Simulation summary

| formula | space group | system | functional | remark | result |
|---|---|---|---|---|---|
| bare C54-TiSi2(001) | - | C atom (in C3H9Pt; bonded to 3 H and Pt, and to Ti of the surface; one of 2 alike) of reacted Pt(MeCp)Me3 (split into C3H9Pt (on Si and Ti) and C6H7 (on Ti)), coverage 0.64 per nm² | PBEsol ΔSCF on r2SCAN+rVV10 geometries | not checked against measurements; the thin slab distorts; the surface is metastable, as it has a lower form; other products may be lower | C 1s core-level shift (CLS) referenced to C bonded to 3 H and Pt in a free MeCpPtMe3 molecule, with the adsorbate-free substrate's work function added -1.11 eV |
| short-circuited Pd(001)/BaTiO₃(001)/Pd(001) capacitor with a tetragonal P4mm film | - | 17 cation planes thick, ending in TiO2, fcc Pd strained to fit the film, abrupt single-domain model | r2SCAN+rVV10 | not checked against measurements; carriers spilled into the film in r2SCAN+rVV10, so barriers and fields reflect a pinned band edge, not the interface | E_z in the film (+z along the out-of-plane polarization) -2.0 MV/cm |
| α-quartz SiO2 | P3221 | P on O's site, charge 0, spin 1/2, about C1 symmetry, nucleus: O with 2 Si at 1.61 Å, 3.08 Å from the atom with the most spin | DD-PBE0 on HSE06 geometries | - | ¹⁷O Fermi contact term -13.6 MHz; ¹⁷O axial hyperfine parameter b with A∥ = a + 2b -2.48 MHz; ¹⁷O C_Q -5.70 MHz; Voronoi atomic spin population ρ 0.025 electrons |
| 2×1-reconstructed Si(100) with both atoms of each dimer terminated by one H apiece | - | trimethoxy(propyl)silane adsorbed, supercell area of 1.18 nm² | transition-state theory on HSE06-D3(BJ)//r2SCAN+rVV10 | not checked against measurements | base-10 logarithm of the rate constant for desorption of the intact molecule in s⁻¹ at 150 °C 11.6; base-10 logarithm of the rate constant for desorption of the intact molecule in s⁻¹ at 250 °C 12.8 |
| reaction Ni(iPr-dad)2(g) + 2/3 Si3H8(g) → NiSi2(s) + iPr-dad(g) + CH3CHCH2(g) + CH2CCH2(g) + 2 HCN(g) + 14/3 H2(g) | - | iPr-dad: 1,4-diisopropyl-1,4-diazabutadiene | optB88-vdW//rev-vdW-DF2 | this method missed its lab check, putting depositions too far uphill | ZPE-uncorrected reaction energy (electronic energies only) 5.17 eV; free energy of reaction, ΔG_r, at 200 °C and a partial pressure of 1 bar for each gas -1.35 eV; free energy of reaction, ΔG_r, at 300 °C and a partial pressure of 1 bar for each gas -2.51 eV; free energy of reaction, ΔG_r, at 400 °C and a partial pressure of 1 bar for each gas -3.68 eV |
| gas-phase dissociative electron attachment e⁻ + SiH3(nBu) → SiH3⁻ + nBu | - | - | B2GP-PLYP-D3(BJ)//ωB97X-D3(BJ) | not checked against measurements | thermochemical onset at 0 K 2.31 eV |
| bare W(110) surface | - | bis(ethylcyclopentadienyl)ruthenium adsorbed on a full inhibitor layer of butylphosphonic acid (bound by BuPO3H2 → PC4H10O3* + ½ H2; 5.4 per nm²), less one molecule per cell,, surface cell area 1.48 nm², p = 10 Pa | transition-state theory on optB88-vdW//r2SCAN+rVV10 | not checked against measurements; the reference layer relaxed to a lower form; with estimated vibrations | log10 θ_mol,eq (fractional, non-reactive) at 250 °C -7.9 |
| amorphous AlN network | - | one H2 molecule, diffusion bottleneck in one simulation cell, ring of 3 Al + 3 N, center 1.78 Å from the nearest unperturbed host atom, closest contact d(H–Al) = 1.76 Å | r2SCAN+rVV10 | not checked against measurements; a learned potential made the glass; for the intact gas, which may also react with the glass | permeation barrier (highest point on the lowest-barrier path through the glass, relative to the free gas) 3.89 eV; diffusion barrier (highest point on the lowest-barrier path through the glass, relative to the lowest-energy site) 3.75 eV; zero-point contribution to the permeation barrier 0.24 eV |
| AlHF₂ adsorbate on Ir(111) | - | - | rev-vdW-DF2 | this method missed its lab check; a bond is so stretched that an adsorbate may be little more than its pieces | adsorption energy (negative values indicate binding) -2.58 eV; formation energy relative to Al(s), HF(g) and H₂(g) -4.79 eV |
| isolated Nb⁰–Sn⁰ atom pair | - | lowest electronic state obtained, classical binary collision, repulsive part of the potential only, energy in the centre-of-mass frame | scalar-relativistic r2SCAN | not checked against measurements | momentum transfer cross-section σ_mt at a collision energy of 100 eV 5.35 Å²; momentum transfer cross-section σ_mt at a collision energy of 300 eV 3.35 Å²; momentum transfer cross-section σ_mt at a collision energy of 1000 eV 1.86 Å²; momentum transfer cross-section σ_mt at a collision energy of 3000 eV 1.01 Å² |
| hexagonal Ru (ruthenium) | P6₃/mmc | In substituting for Ru at the (10-11) coherent twin boundary | DFT (r2SCAN) | - | Bader charge of In on the tighter site in the fault plane 0.52 e; In nearest-neighbor distance, tighter site in the fault plane 2.629 Å; Bader charge of In far from the fault 0.58 e; shortest bond length of In in the bulk-like region away from the fault 2.719 Å; V_rel (far from the fault) 5.8 Å3 |
| P substituting for one Si atom at a depth of 2.6 Å in Si-terminated RhSi(011) (MnP structure) | - | lattice constants ordered b < a < c | rev-vdW-DF2 | this method missed its lab check on pure metals | E_subst for P replacing Si, with μ(P) = E(PH₃, gas) − (3/2)E(H₂, gas) and μ(Si) = E(solid Si) per atom -0.03 eV; solute segregation energy (zero at the corresponding site 4.2 Å deep, negative where this site is more stable) 0.13 eV |